First-principles data

We ran r2SCAN on ordered Mg0.75Hg0.25O (P3m1) and found that its formation energy is -2.2 eV/atom. When ordered Hf0.5Ti1.5Al (P-3m1) is calculated with MACE-MPA-0 (machine-learned potential), the formation energy is -0.3 eV/atom.